According to MACE-MPA-0 (machine-learned potential), ordered Ca3In0.5Ga0.5O (Fm-3m, no. 225) has a lowest optical phonon at the zone centre (negative if imaginary) of 29.19 cm⁻¹. According to PBEsol, Ga3Al2P2Sb3 (R3m) (+0.5% biaxial strain in the (0001) plane) has a lowest optical phonon at the zone centre (negative if imaginary) of 34.81 cm⁻¹. According to PET-OMAD-S (machine-learned potential), Al4 Pt2 Ru1 (R-3m, no. 166) (-2% uniaxial strain along [0001]) has a lowest optical phonon at the zone centre (negative if imaginary) of 95.26 cm⁻¹. According to LDA, Ga2 Hf1 Mg1 (P4/mmm, no. 123) has a lowest optical phonon at the zone centre (negative if imaginary) of 132.0 cm⁻¹. According to r2SCAN+D3(BJ), I6 V1 Zr1 (P-31m, no. 162) (remark: not the ground state) has a lowest optical phonon at the zone centre (negative if imaginary) of 37.90 cm⁻¹. According to PET-MAD-S 1.6 (machine-learned potential), Al3 Cd1 Ge2 Y3 (P-62m, no. 189) has a lowest optical phonon at the zone centre (negative if imaginary) of 84.43 cm⁻¹. According to SevenNet-l3i5 (machine-learned potential), Hg2 Mg1 O3 (Pmm2, no. 25) has a lowest optical phonon at the zone centre (negative if imaginary) of 11.60 cm⁻¹. At the PBEsol level, Cs2MgI2Cl2 (I4/mmm) (-2.25% uniaxial strain along [100]) shows a lowest optical phonon at the zone centre (negative if imaginary) of 34.56 cm⁻¹, a mean electronic relative permittivity of 3.302 and a long-wavelength refractive index (mean over directions) of 1.817.